First-principles data

8-layer MoSe2 with AbA BcB CaC AbA BcB CaC AbA BcB stacking, bottom-up stacking notation, uppercase anions by HSE06-D3(BJ) on r2SCAN+rVV10 geometries (remark: not checked against measurements) -> out-of-plane potential difference (top minus bottom, in vacuum) -335.6 mV, out-of-plane 2D polarisation (positive upwards) -2.971 pC/m
substitutionally doped TiO2 (α-PbO2 prototype, 8 formula units) with Ca occupying 1 of the Ti sites and F occupying 2 of the O sites, lowest-energy config. found, stress σ = 0 by HSE06 on r2SCAN+rVV10 geometries (remark: the same calculation in r2SCAN+rVV10 missed its lab check; these methods wrongly put other TiO2 phases below rutile; the α-PbO2-type cell's phonons weren't tested) -> total energy with respect to the rutile phase -20.6 meV per formula unit
the gas-phase reaction Te(CF3)Cl → TeCl + CF3 by a collision-limit estimate on CCSD(T)//PBE0-D3(BJ) (remark: not checked against measurements; spin-orbit coupling is treated only roughly) -> upper bound on log10(k∞/s⁻¹) at 200 °C -4.2, upper bound on log10(k∞/s⁻¹) at 300 °C -0.4, upper bound on log10(k∞/s⁻¹) at 400 °C 2.3
reaction acac* + HI* → Hacac* + I* on Mo(110), Hacac: acetylacetone (enol), acac: acetylacetonate by harmonic transition-state theory on rev-vdW-DF2 (remark: this method missed its lab check on barriers) -> log10 of the forward rate constant in s⁻¹ at 200 °C, per site at unit coverages 11.5, log10 of the forward rate constant in s⁻¹ at 300 °C, per site at unit coverages 11.7, log10 of the forward rate constant in s⁻¹ at 400 °C, per site at unit coverages 11.7, log10 kb (s⁻¹ per site, unit coverages) at 300 °C 3.0
(101) surface of α-cristobalite SiO2 with a single-silanol density of 4.9 nm⁻², Si atom (in Cl4H2NSi2; bonded to 3 Cl and Si) of the adsorbed product of the step O-Si(SiCl3)Cl2* + NH3 → O-Si(SiCl3)Cl(NH2)* + HCl (earlier: Si2Cl6 binds at O-H and loses Cl as HCl; SiCl3 = trichlorosilyl), coverage = 0.61/nm2 by HSE06 ΔSCF on r2SCAN+rVV10 geometries (remark: not checked against measurements; the product may have lower forms) -> Si 2p3/2 core-level shift with respect to Si bound to 3 Cl and another Si in gaseous Si2Cl6 -0.40 eV
pair of neutral Sc and Hg atoms in vacuum, most stable electronic state found, E = 0 for the dissociated atoms by scalar-relativistic CCSD(T) (remark: not checked against measurements) -> interatomic potential energy U(r) at r = 1.1 Å 113.8 eV, interatomic potential energy U(r) at r = 1.2 Å 76.16 eV, interatomic potential energy U(r) at r = 1.3 Å 51.84 eV, interatomic potential energy U(r) at r = 1.4 Å 35.91 eV, interatomic potential energy U(r) at r = 1.5 Å 25.11 eV, interatomic potential energy U(r) at r = 1.6 Å 17.73 eV
the second transition state in the aqueous cleavage of the Si-Si bond of SiH(OH)-SiH2 in the ring SiH(OH)(SiH2)3 (a cluster model of amorphous silicon) by OH⁻, 3 further explicit waters, etchant at 1 mol/L, associative path; at this point: Si-Si breaks by B3LYP-D4/C-PCM -> Si–Si distance to the leaving group 2.748 Å, absolute value of the imaginary frequency 126 cm-1
wurtzite AlN (P6_3mc, No. 186), Ni_i defect, neutral charge state, isotropic average by PBEsol (partly with r2SCAN force constants) + T-matrix and Boltzmann transport (remark: the same calculation in r2SCAN missed its lab check) -> 300 K lattice thermal conductivity at a defect density of 1E17 cm-3 312 W m⁻¹ K⁻¹, 300 K lattice thermal conductivity at a defect density of 1E18 cm-3 304 W m⁻¹ K⁻¹, phonon contribution to the thermal conductivity at 300 K with 1 × 10¹⁹ defects per cm³ 256 W m⁻¹ K⁻¹, 300 K lattice thermal conductivity at a defect density of 1E20 cm-3 138 W m⁻¹ K⁻¹, 300 K lattice thermal conductivity at a defect density of 1E21 cm-3 45.7 W m⁻¹ K⁻¹
fluorinated monoclinic ZrO2(001), with 7.5 bridging F per nm², recoil ejection of O from the surface, 1.07 nm² slab at 0 K, O launched at 10.43 eV along the outward normal from 0.22 Å below the top atom, 2 bonds to substrate Zr, single run by r2SCAN molecular dynamics -> PE gain (t = 4.94 fs) 1.84 eV, PE gain (t = 10.75 fs) 5.02 eV, PE gain (t = 16.94 fs) 6.76 eV, PE gain (t = 25.94 fs) 7.86 eV, PE gain (t = 36.87 fs) 8.62 eV, PE gain (t = 49.99 fs) 9.06 eV
Al3 Ni2 (P-3m1, No. 164), O bound to the Ni vacancy, O coordinated by 4 Al, vacancy formation energy included, O from H2O releasing H2, removed Ni referenced to elemental Ni by r2SCAN+rVV10 on rescaled r2SCAN geometries (remark: not checked against measurements) -> solution energy E_sol excluding zero-point energy 0.85 eV, solution energy E_sol with r²SCAN ZPE 0.61 eV
amorphous In-Ga-Zn oxide (In:Ga:Zn = 1:3:2), Ga atom (bonded to 5 O at 1.85 to 2.11 Å), defect-free, quenched sample 3 by LAK on r2SCAN geometries (remark: such values missed their lab check; a learned potential made the glass; the sign means little, as η is near 1) -> ⁷¹Ga C_Q 14.7 MHz
Ga1 In1 O4 Zn1 (P2/m, No. 10), N_O defect, cation-ordered structure, O site coordinated by 3 In + 1 Zn (mean distance 2.12 Å), total magnetic moment 0 μB for q = +5 and 1 μB for q = +4 by DD-r2SCAN (remark: it has rearranged away from the named sites; an unsure charge correction; such barriers missed their lab check, and real ones can be far lower) -> electron capture barrier from Marcus theory (initial charge state +5) 0.54 eV, classical hole capture barrier at charge +4 from the configuration coordinate diagram 0.16 eV, hole capture barrier from Marcus theory (initial charge state +4) 0.16 eV
RuCl4 adsorbed on Ru(0001) by RPBE//rev-vdW-DF2 (remark: the same calculation in rev-vdW-DF2 missed its lab check on binding energies) -> harmonic ΔG_ads at 200 °C, 10 Pa -2.47 eV, harmonic ΔG_ads at 300 °C, 10 Pa -2.18 eV, harmonic ΔG_ads at 400 °C, 10 Pa -1.90 eV
dissociation step *Al(CH2CHCH2)I → *AlI + *CH2CHCH2 on the (110) facet of IrAl terminated by both Al and Ir by rev-vdW-DF2 -> TS Al···C distance (bond cleavage) 2.98 Å, ν‡ (magnitude of the imaginary frequency, fixed slab) 123 cm-1, net Bader charge of the adsorbate at the transition state 0.45 e, change in forward activation energy on including zero-point energy -0.02 eV
tungsten(100) by r2SCAN+rVV10 (remark: the program warned about an electronic state; the slab's magnetism may be an artefact) -> vacuum work function 4.43 eV
bixbyite In2O3 (Ia-3), interstitial F next to interstitial H, charge +1, spin 1/2, about C1 symmetry, nucleus: F with 3 In at 2.14 to 2.40 Å and 1 O at 2.43 Å, part of the defect, 4.72 Å from the atom with the most spin by r2SCAN on HSE06 geometries (remark: the defect's images may have set the spin's place) -> Voronoi spin population of the atom 0.023 electrons
inward diffusion of H at the Al(111) surface, 2.0 H atoms/nm², from its most stable site on the surface to that up to 2.15 Å deep by r2SCAN+rVV10 on rescaled rev-vdW-DF2 geometries -> overall energy barrier without zero-point correction 0.63 eV
non-crystalline In-Zn oxide of metal composition In:Zn = 1:3, O atom (bonded to 1 In and 3 Zn; 3.52 Å from the defect) at an O vacancy holding one H (charge -1; as H on metal; the missing O was bonded to 1 In and 3 Zn; nearest metals Zn at 1.5 Å, Zn at 2.0 Å, Zn at 2.1 Å, In at 2.1 Å and In at 3.5 Å) by DFT-r2SCAN (remark: such values missed their lab check; a learned potential made the glass; it may ionize in a larger cell; metals trap two of the electrons, and in HSE06 such forms are almost never as stable as charge +1) -> ¹⁷O quadrupolar coupling constant C_Q -1.26 MHz, EFG asymmetry parameter η 0.13
gas-phase reaction InEt3 + NH3 → InEt2(NH2) + C2H6 by ωB97M(2)//PBE0-D3(BJ) (remark: not checked against measurements; the barrier from the reactants' complex may be much higher) -> one-step enthalpic barrier at 298 K, measured from the isolated reactants 63.8 kJ mol⁻¹
B3 Mo3 Ni1 (Cmcm, No. 63), r2SCAN-relaxed structure, a < b < c by DFT-r2SCAN -> G/A (ballistic) across (111) 0.503 ×10¹⁵ S/m²
polar orthorhombic (Pca21) HfO2 with Y on 12.5% of the cation sites and Ta on 12.5% of the cation sites, stress-free, one quasi-random Hf24Y4Ta4O64 cell by DFT (LDA) (remark: not checked against measurements) -> cell parameter a 5.195 Å, lattice parameter b 4.999 Å, lattice constant c 5.021 Å
pair of neutral Mo and Te atoms in vacuum, most stable electronic state found, E = 0 for the dissociated atoms by scalar-relativistic MP2 (remark: not checked against measurements) -> interatomic potential energy U(r) at r = 0.35 Å 8501.2 eV, interatomic potential energy U(r) at r = 0.4 Å 5841.0 eV, interatomic potential energy U(r) at r = 0.45 Å 4200.8 eV, interatomic potential energy U(r) at r = 0.5 Å 3124.3 eV, interatomic potential energy U(r) at r = 0.6 Å 1798.3 eV, interatomic potential energy U(r) at r = 0.7 Å 1039.4 eV
H loss from CH3CH2CH2C* to give CH3CH2CHC* and H* on Si-terminated C49-TiSi2(021) (a axis shortest, b axis longest) by harmonic transition-state theory on r2SCAN+rVV10//rev-vdW-DF2 (remark: the same calculation in rev-vdW-DF2 missed its lab check on barriers) -> lg(k_fwd/s⁻¹) at 200 °C 1.8, lg(k_fwd/s⁻¹) at 300 °C 3.7, lg(k_fwd/s⁻¹) at 400 °C 5.0, log10 kb (s⁻¹ per site, unit coverages) at 300 °C 5.2
beta-Si3N4 (P6_3/m, No. 176), antimony hopping between interstitial positions, path: the lowest for long-range travel along one line, charge +1 by DFT-r2SCAN (remark: not checked against measurements) -> Em 0.07 eV, migration volume (positive if pressure raises the barrier) -0.1 Å^3, biaxial strain sensitivity of the activation energy for migration, (001) plane, tension positive -13 meV/%, strain derivative of the migration barrier for uniaxial stress along [100] (tensile strain positive) -4 meV/%
Σ99 (557)[1-10] symmetric tilt grain boundary in diamond-cubic Ge by DFT-r2SCAN (remark: a lower structure may exist; may depend on the cell's size) -> r_void,max (void center to nearest nucleus) 3.00 Å
baddeleyite-type HfO2, (Sn_Hf–Va_O) defect complex, lowest formation energy configuration for each q by DD-r2SCAN (remark: not checked against measurements) -> trap level Et − Ev (0/1-) 5.24 eV, ∂(ε(0/-1) − E_VBM)/∂P 46 meV/GPa, ∂(E_CBM − ε(0/-1))/∂P -38 meV/GPa
one Ni atom on a free-standing trigonal-prismatic (1H) TaS2 monolayer missing one S atom from its upper face by r2SCAN+rVV10 on rev-vdW-DF2 geometries (remark: not checked against measurements; noisy, as this method makes the sheet falsely magnetic) -> through-layer migration barrier for an atom landing on the upper face, relative to its landing site 1.69 eV, permeation barrier through the sheet from the lower side, relative to the adsorption site where the atom lands 2.24 eV, cross-layer diffusion barrier from the global-minimum site 2.24 eV
gaseous SO2(OH)⁻, singlet, anion of: hydroxodioxosulfur by ωB97X-D3(BJ) -> zero-point vibrational energy 0.582 eV, min. harmonic vib. freq. 197 cm-1, maximum harmonic vibrational wavenumber 3789 cm-1
ordered Hf0.5Zr0.5O2 (Pc, No. 7), Va_O defect, polar orthorhombic phase, Hf and Zr in alternate (001) planes, charge +1, spin 1/2, on the O site with 1 Hf and 2 Zr at a mean 2.11 Å, about C1 symmetry, nucleus: Zr with 6 O at 2.01 to 2.25 Å, 3.94 Å from the atom with the most spin by r2SCAN on HSE06 geometries -> quadrupolar coupling constant of ⁹¹Zr -40.7 MHz, Voronoi spin population of the atom 0.149 electrons
gas-phase reaction CH3CHCCCH2 → CH3CCCCH + H2 by rev-vdW-DF2//PBE0-D3(BJ) (remark: not checked against measurements) -> ΔrH(298 K) 137.0 kJ mol⁻¹
CNH2 adsorbed on Al-terminated γ-TiAl(110) by rev-vdW-DF2 -> net QTAIM charge on the adsorbate -1.87 e, adsorbate-induced work function change, one adsorbate per 1.37 nm² -0.39 eV, highest harmonic wavenumber of the adsorbate 3340 cm-1
amorphous MoO3 with 4.1 OH per nm² (a model of molybdenum's native oxide), reaction O-H* + MoCl5 → O-MoCl4* + HCl at a full inhibitor layer of aniline (bound by aniline + OH* → C6H6N* + H2O; 2.7 per nm²), less one molecule per cell,, 1.46 nm² cell by r2SCAN+rVV10 (remark: not checked against measurements; one patch of a glass that a learned potential made) -> energy change of reaction from isolated reactants to adsorbed products -1.22 eV